compound & symmetry & system & theory & remark & result \\
\hline
BaMgAg2Nb2O8 & P-3 & - & MACE-MPA-0 (machine-learned potential) & - & min. optical phonon freq. at Γ (imag. as negative) -44.34 cm⁻¹ \\
Zn2UP2O10 & C2/m & - & DFT (r2SCAN) & - & min. optical phonon freq. at Γ (imag. as negative) 58.01 cm⁻¹ \\
KLiTlAs & R3m, #160 & - & PBEsol+D3(BJ) & - & min. optical phonon freq. at Γ (imag. as negative) 90.43 cm⁻¹ \\
Co3GeSi & Cmcm & - & PET-OMat-S (machine-learned potential) & - & min. optical phonon freq. at Γ (imag. as negative) 86.86 cm⁻¹ \\
Cs4NiPtSe4 & Cm & - & SevenNet-l3i5 (machine-learned potential) & - & min. optical phonon freq. at Γ (imag. as negative) 13.93 cm⁻¹ \\
AuCoS$_2$ & R$\bar{3}$m, #166 & - & MACE-MPA-0 (machine-learned potential) & - & min. optical phonon freq. at Γ (imag. as negative) 77.26 cm⁻¹ \\
Li$_2$TeI$_6$ & R$\bar{3}$, #148 & - & optB88-vdW & - & min. optical phonon freq. at Γ (imag. as negative) 47.52 cm⁻¹ \\
Mg$_6$Pt$_2$Ag & P$\bar{3}$m1, #164 & - & MACE-MPA-0 (machine-learned potential) & - & min. optical phonon freq. at Γ (imag. as negative) 36.84 cm⁻¹ \\
hcp copper & - & - & GFN1-xTB (tight binding) & - & min. optical phonon freq. at Γ (imag. as negative) 66.03 cm⁻¹ \\
SnZrS$_2$Se$_2$ & - & two-dimensional crystal & DFT (PBEsol) & - & min. optical phonon freq. at Γ (imag. as negative) 21.64 cm⁻¹ \\
Pd$_2$InTe & P$\bar{6}$m2, #187 & - & DFT (PBEsol) & - & min. optical phonon freq. at Γ (imag. as negative) 96.94 cm⁻¹ \\
nickel trialuminide & Pmmm, #47 & -1.6% (001) biaxial strain & vdW-DF & - & min. optical phonon freq. at Γ (imag. as negative) 105.9 cm⁻¹ \\
Bi4As2S3 & P-3m1 & - & SevenNet-l3i5+D3(BJ) (machine-learned potential) & - & min. optical phonon freq. at Γ (imag. as negative) 30.39 cm⁻¹ \\
Ti$_2$MnPt$_2$CuGa$_2$ & P$\bar{4}$m2, #115 & - & MACE-MPA-0 (machine-learned potential) & - & min. optical phonon freq. at Γ (imag. as negative) 69.34 cm⁻¹ \\
YCuS$_2$ & P3m1, #156 & - & DFT (PBEsol) & - & min. optical phonon freq. at Γ (imag. as negative) 95.51 cm⁻¹; orientationally averaged electronic relative permittivity ε$_r$,∞ 9.109; n$_{avg}$ (long-wavelength limit, mean over directions) 3.018 \\
Pb$_3$HgSe$_4$ & P4/mmm, #123 & - & GFN1-xTB (tight binding) & - & min. optical phonon freq. at Γ (imag. as negative) 31.40 cm⁻¹ \\
PbSn$_2$ZnSe$_4$ & P4mm, #99 & - & PET-MAD-S 1.6 (machine-learned potential) & - & min. optical phonon freq. at Γ (imag. as negative) -119.1 cm⁻¹ \\
PuSi$_3$ & Pm$\bar{3}$m, #221 & - & DFT (PBEsol) & not the ground state & min. optical phonon freq. at Γ (imag. as negative) 166.0 cm⁻¹ \\
Mo$_3$Pt$_5$ & Pmm2, #25 & - & PET-OMat-S (machine-learned potential) & - & min. optical phonon freq. at Γ (imag. as negative) 78.84 cm⁻¹ \\
BaSn$_5$ & P6/mmm, #191 & - & DFT (PBEsol) & - & min. optical phonon freq. at Γ (imag. as negative) 34.92 cm⁻¹ \\
Ti$_7$Mn$_2$ & C2/m, #12 & - & SevenNet-l3i5 (machine-learned potential) & - & min. optical phonon freq. at Γ (imag. as negative) 52.89 cm⁻¹ \\
carbon dioxide & Pbcn, #60 & at p = 4 GPa & HSE06+D3 & - & min. optical phonon freq. at Γ (imag. as negative) -43.37 cm⁻¹ \\
HgCd$_3$S$_3$Te & P3m1, #156 & - & Stillinger-Weber (force field) & - & min. optical phonon freq. at Γ (imag. as negative) 45.77 cm⁻¹ \\
Cd$_2$MnReO$_6$ & Fm$\bar{3}$m, #225 & - & CHGNet 0.3.0 (machine-learned potential) & - & min. optical phonon freq. at Γ (imag. as negative) -220.6 cm⁻¹ \\